A Zn atom (bonded to 4 O; 3.74 Å from the defect) at interstitial H (charge -1; as H on metal; nearest metals Zn at 1.6 Å, Zn at 1.7 Å, In at 2.7 Å, Zn at 2.7 Å and In at 2.8 Å) in amorphous In-Zn oxide (In:Zn = 1:3) was studied in HSE06 on r2SCAN geometries (remark: such values missed their lab check; a learned potential made the glass; usually not the lowest form at this charge), where its C_Q (e²qQ/h) of ⁶⁷Zn equals 20.5 MHz.
Within r2SCAN, an O atom (bonded to 4 In; 2.78 Å from the defect) at interstitial H (charge -1; as a hydroxyl; nearest metals Ga at 2.4 Å, In at 2.4 Å, In at 2.7 Å, Ga at 2.9 Å and In at 2.9 Å) in amorphous 5:1:3 indium-gallium-zinc oxide (remark: such values missed their lab check; a learned potential made the glass; the structure isn't a minimum in HSE06; metals trap two of the electrons, and in HSE06 such forms are almost never as stable as charge +1; includes a lasting rearrangement of the glass) is found to have a ¹⁷O NMR quadrupolar coupling parameter C_Q of -1.50 MHz and an EFG tensor asymmetry of 0.59.
Within PBE0-D3(BJ)/SMD//B3LYP-D4, Si–N bond cleavage in Si(NH2)2F-NHSiH3 (silicon nitride cluster model) via acid hydrolysis with aqueous H3O⁺ (no further explicit waters, etchant at 1 mol/L, associative path) (remark: this method missed its lab check; probably overstates the barrier, as another protonated group would leave first; a lower path may exist; with so few waters the separated reactants lie too high, so the etchant seems too reactive; ωB97M-V's Si-N barriers are far below those from measured etch rates) is found to have an effective activation Gibbs energy at 25 °C (maximum rise above the lowest preceding minimum, reactants included) of 122.4 kJ mol⁻¹ and a log10 of the reaction rate per bond in 1/s from the Eyring equation at 25 °C with 1 M etchant of -8.6.
Within harmonic transition-state theory on r2SCAN+rVV10//rev-vdW-DF2, the dissociation of adsorbed CH2C(O)CHCO into adsorbed CHC(O)CHCO and H on Ru(10-11) (remark: the same calculation in rev-vdW-DF2 missed its lab check on barriers) is found to have a log10 of the rate constant of the forward reaction in s⁻¹ at 200 °C of 5.1, a log10 of the rate constant of the forward reaction in s⁻¹ at 300 °C of 6.5, a log10 of the rate constant of the forward reaction in s⁻¹ at 400 °C of 7.5 and a log10 of the backward rate constant in site⁻¹ s⁻¹ at 300 °C and unit coverages of 5.9.
Within r2SCAN+rVV10, substitutional point defect Cr_B in an unsupported h-BN monolayer (remark: depends on the cell's size; a lower bound, as the guest's own compounds aren't counted; not checked against measurements) is found to have a ΔEf, neutral charge state, B-rich, Cr supplied by bcc Cr of 4.63 eV and a ΔEf, neutral charge state, N-rich, Cr supplied by bcc Cr of 1.94 eV.
The etch step (*O)3Si(CH3) + H(g) → (*O)3Si(CH2•) + H2(g) (H• taking H) on α-cristobalite SiO2(101) at a single-silanol coverage of 4.9 groups/nm² (1.63 nm² supercell) was studied in transition-state theory on HSE06-D3(BJ)//r2SCAN+rVV10 with a ωB97M-V cluster correction (remark: r2SCAN+rVV10 missed its lab check on barriers; semilocal DFT tends to lower or remove radicals' barriers), where its log10 of the forward rate per vacant site (s⁻¹) from the gas at a reactant partial pressure of 1 Torr and 25 °C equals -1.8, its log10 of the forward rate per vacant site (s⁻¹) from the gas at a reactant partial pressure of 1 Torr and 250 °C equals 1.2 and its log10 of the forward rate per vacant site (s⁻¹) from the gas at a reactant partial pressure of 1 Torr and 600 °C equals 2.9.
the reaction SiClOCH(CH3)2* → SiOCH(CH3)2* + Cl* on Si-terminated C54-TiSi2(111) was studied in harmonic transition-state theory on rev-vdW-DF2 (remark: this method missed its lab check on barriers), where its log10 of the rate constant of the forward reaction in s⁻¹ at 200 °C equals 6.6, its log10 of the rate constant of the forward reaction in s⁻¹ at 300 °C equals 7.6, its log10 of the rate constant of the forward reaction in s⁻¹ at 400 °C equals 8.3 and its log10 of the backward rate constant in site⁻¹ s⁻¹ at 300 °C and unit coverages equals 10.1.
Within r2SCAN+rVV10, the reaction Hf* + PMe3(g) → Hf(PMe3)* at a top Hf atom (originally bonded to 5 F and 1 O) on amorphous HfO2 film surface carrying 6.7 fluorine atoms per nm² (surface unit cell of 1.19 nm²) (remark: not checked against measurements; a state may be metastable; one patch of a glass that a learned potential made; the surface is metastable, as it has a lower form) is found to have a ligand uptake energy (negative = exothermic) of -1.38 eV.
gaseous Mo(C4H6) (name: (butadiene)molybdenum) was studied in ωB97X-D3(BJ) (remark: a ground state's spin is unsure), where its shortest distance from the central molybdenum atom to a ligand carbon atom equals 2.097 angstrom and its longest centre–ligand distance r_max(Mo–C) equals 2.134 angstrom.
polar orthorhombic (Pca2_1) ZrO2, Al on 6.25% of cation sites, Y on 6.25% of cation sites, compensating O vacancies on 3.12% of O sites (fully relaxed, one Zr28Al2Y2O62 special quasirandom structure (SQS), single-domain, x_1 along the long axis and x_3 along P, with P referenced to fluorite) was studied in r2SCAN+rVV10 (remark: not checked against measurements; a more distorted form of the stress-free polar phase is lower), where its stiffness coefficient C11 equals 304 GPa, its stiffness coefficient C22 equals 363 GPa, its stiffness coefficient C33 equals 343 GPa, its stiffness coefficient C23 equals 122 GPa, its stiffness coefficient C13 equals 100 GPa and its stiffness coefficient C12 equals 131 GPa.
AlN in the wurtzite structure with 25% Mg and 25% Zr cation substitution and sequential dopant filling of adjacent basal planes (fully relaxed Al24Mg12Zr12N48 supercell, single-domain) was studied in HSE06 (remark: not checked against measurements), where its stiffness coefficient C11 equals 271 GPa, its stiffness coefficient C12 equals 111 GPa, its stiffness coefficient C13 equals 117 GPa, its stiffness coefficient C33 equals 231 GPa and its stiffness coefficient C44 equals 64 GPa.
Within r2SCAN, wurtzite AlN with La on 16.7% of the cation sites ((0001) film at -3% biaxial strain, one quasi-random Al40La8N48 cell) (remark: not checked against measurements) is found to have a longitudinal acoustic velocity along c (open circuit) of 9.04 km/s.
an O dangling bond on an O with a single Hf neighbor near the interface of amorphous HfO2 on single-layer WS2 (1.4 Å into the amorphous HfO2 from interface 1, total charge 0, reaction: O-H + H′2 → O-H′ + HH′) was studied in RPBE + transition-state theory with a kT/h prefactor (remark: one path at one site in one model; more than one step, with one saddle converged; not checked against measurements), where its log10(kf/s⁻¹) with zero-point energy correction at 125 °C equals -7.7, its log10(kf/s⁻¹) with zero-point energy correction at 400 °C equals 0.9, its log10(k_rev/s⁻¹) with zero-point energy correction at 125 °C equals -6.8 and its log10(k_rev/s⁻¹) with zero-point energy correction at 400 °C equals 1.5.
The removal of one surface atom as H2O(g) on initially clean rutile TiO2(110) with 3.5 adsorbed HF molecules per nm² (surface unit cell of 1.15 nm²) was studied in r2SCAN+rVV10 (remark: not checked against measurements; a rebuilt layer, which a real surface needn't reach; an upper bound; sensitive to the slab's thickness), where its removal energy of the most easily removed site found, with surface species providing any ligands equals 1.26 eV.
Within B2GP-PLYP-D3(BJ)//ωB97X-D3(BJ), gaseous Cu(O2CH)2 (name: bis(formato)copper) (remark: not checked against measurements) is found to have a first vertical ionization energy of 9.86 eV and an adiabatic ionization potential of 9.58 eV.
The reaction C6H6N* + H2 → aniline + H* at a full inhibitor layer of aniline (bound by aniline → C6H6N* + ½ H2; 5.4 per nm²) on clean Cu(111) (in-plane cell area 1.48 nm², pressure of the gas 10 Pa) was studied in transition-state theory on optB88-vdW//r2SCAN+rVV10 (remark: r2SCAN+rVV10 missed its lab check on layers' densities and losses), where its activation energy from the local Arrhenius slope for gaseous product desorption at 250 °C equals 0.82 eV and its lg(k_des/s⁻¹) for gaseous product desorption, T = 250 °C equals 10.6.
the dissociation of adsorbed CCCHO into adsorbed CHCC and O on Rh(211) was studied in optB88-vdW//rev-vdW-DF2 (remark: not checked against measurements), where its ΔEr (each adsorbed species calculated separately) equals -0.17 eV.
a free-standing (101) film of 7 cation layers cut from polar orthorhombic (Pca21) Hf0.5Zr0.5O2 (polar axis c, Hf and Zr in alternate planes, bare) was studied in r2SCAN+rVV10 (remark: not checked against measurements), where its mean d(M–O_2c) at the P⁺ surface equals 2.00 angstrom, its average net atomic charge (Bader) of oxygen with 2 cation neighbors at the polarization's positive face equals -1.25 e, its mean d(M–O_3c) at the P⁺ surface equals 2.14 angstrom and its average net atomic charge (Bader) of oxygen with 3 cation neighbors at the polarization's positive face equals -1.32 e.
Within r2SCAN, (Mg, Si) co-doped layered hexagonal AlN with 12.5% Mg and 12.5% Si on the cation sites, layers held flat (relaxed lattice parameters and positions (zero stress), one Al36Mg6Si6N48 SQS, no configurational averaging) (remark: not checked against measurements) is found to have an a of 3.305 angstrom and a unit-cell parameter c of 4.142 angstrom.
An O atom (bonded to 1 In, 1 Ga and 1 Zn; to 2 In and 1 Ga without the defect; 2.46 Å from the defect) at an O vacancy holding one H (charge -1; as H on metal; the missing O was bonded to 2 In, 1 Ga and 1 Zn; nearest metals Ga at 1.8 Å, Zn at 1.9 Å, In at 2.3 Å, In at 3.5 Å and In at 3.6 Å) in InGaZnO4 (amorphous, quench rate = 270 K/ps) was studied in LAK on r2SCAN geometries (remark: such values missed their lab check; a learned potential made the glass; metals trap two of the electrons, and in HSE06 such forms are almost never as stable as charge +1; includes a lasting rearrangement of the glass), where its ¹⁷O NMR quadrupolar coupling parameter C_Q equals 3.35 MHz.
the gas-phase dissociative ionization e⁻ + AgCl(N2) → AgCl + N2⁺ + 2 e⁻ was studied in ωB97M-V//ωB97X-D3(BJ) (remark: not checked against measurements), where its 0 K thermochemical threshold energy equals 16.40 eV.
Within r2SCAN+SOC, alpha-ThSi2-type LaSi2 (space group I41/amd) (remark: not checked against measurements) is found to have a product of bulk resistivity and electron mean free path for current along a, with constant mean free path of 13.9 ×10⁻¹⁶ Ω m², a (ρ₀λ)_c, constant mean free path of 15.4 ×10⁻¹⁶ Ω m² and a (ρ₀λ)_avg, average over transport directions, constant mean free path of 14.4 ×10⁻¹⁶ Ω m².
Within PBEsol + Landauer transport, the Σ35 (513)[11-2] symmetric tilt grain boundary in fcc Al (remark: the same calculation in r2SCAN missed its lab check) is found to have an AR of 0.313 fΩ m², an average electron reflection coefficient of 31.7 % and an areal Landauer conductance of 1.012 ×10¹⁵ S/m².
Within ωB97M-V//ωB97X-D3(BJ), dissociative electron ionisation of an isolated Si(CF3)F molecule giving neutral Si(CF3), F⁺ and 2 outgoing electrons (remark: not checked against measurements) is found to have a 0 K thermochemical threshold energy of 23.76 eV.
Within ωB97M(2) with measured sublimation enthalpies and rev-vdW-DF2's formation energy of the solid, the reaction Co(iPr-amd)2(g) + 2/3 Si3H8(g) → CoSi2(s) + 2 CH3CCH(g) + 4 CH3CN(g) + C2H4(g) + 23/3 H2(g) (iPr-amd: N,N'-diisopropylacetamidinate) (remark: the same calculation in ωB97M-V missed its lab check) is found to have an enthalpy change of the reaction at 298 K of 7.18 eV.
gaseous Mo(C2H4) (name: (ethylene)molybdenum) was studied in binary-encounter-Bethe (BEB) theory on Hartree-Fock orbitals with an ωB97M-V threshold (remark: not checked against measurements; Hartree-Fock's electronic state may differ from DFT's), where its total electron impact ionisation cross-section at 8 eV equals 0.265 Å², its total electron impact ionisation cross-section at 10 eV equals 1.07 Å², its total electron impact ionisation cross-section at 12 eV equals 2.27 Å², its total electron impact ionisation cross-section at 15 eV equals 4.04 Å², its total electron impact ionisation cross-section at 20 eV equals 6.69 Å² and its total electron impact ionisation cross-section at 30 eV equals 9.91 Å².
An O atom (bonded to 4 In; 3.29 Å from the defect) at an O vacancy holding two H (charge +2; as one H on metal and a hydroxyl; the missing O was bonded to 3 In; nearest metals In at 1.8 Å, In at 2.3 Å, In at 2.3 Å, In at 3.2 Å and In at 3.6 Å) in amorphous 10:1:1 indium-gallium-zinc oxide was studied in HSE06 on r2SCAN geometries (remark: such values missed their lab check; a learned potential made the glass), where its ¹⁷O NMR quadrupolar coupling parameter C_Q equals 2.93 MHz.
Hydrogen at an interstitial site next to hydrogen at an interstitial site in 2H-WS2 (2H polytype, at the measured lattice, charge 0, C2h symmetry) was studied in r2SCAN, where its H-H bond distance at the defect site equals 0.748 angstrom and its net μ_spin equals 0 μB.
Within rev-vdW-DF2//r2SCAN+rVV10, the etch step (*Si)SiCl3 + Cl(g) → *Si• + SiCl4(g) (Cl• breaking the last Si-Si back bond; once the site has reacted with 2 Cl2) on 2×1-reconstructed Si0.5Ge0.5(100) surface, one Cl per dimer atom (surface unit cell of 1.22 nm²) (remark: r2SCAN+rVV10 missed its lab check on barriers; includes the strain of a crowded layer; one random arrangement of the alloy; semilocal DFT tends to lower or remove radicals' barriers) is found to have an intrinsic activation energy (relative to the adsorbed reactant) of 0.39 eV.
A vacant oxygen site next to hydrogen at an interstitial site in zircon-type HfSiO4 (charge 0, spin 1/2, about Cs symmetry, nucleus: Si with 4 O at 1.62 to 1.63 Å, 3.6 Å from the atom with the most spin) was studied in DD-PBE0 on HSE06 geometries (remark: this charge is never the stable one), where its local spin population from Voronoi analysis equals 0.010 electrons.
A surface N atom (bonded to 2 Si, and to C of the adsorbate; 0.3 Å below the adsorbate-free surface's top heavy atom) beside intact adsorbed acetic acid on bare β-Si3N4(0001) (coverage 0.67 per nm²) was studied in r2SCAN+rVV10 (remark: the surface is metastable, as it has a lower form; at best metastable, as a reacted form is lower), where its d_min(N–Si) equals 1.65 angstrom, its maximum N–Si bond length equals 1.77 angstrom and its distance from surface N to the bonded C atom of the adsorbate equals 1.52 angstrom.
Ruthenium at an interstitial site in cubic BAs was studied in DD-RSH-CAM (remark: a lower state may be missing; this method missed its lab check), where its highest stable charge q equals 1 e.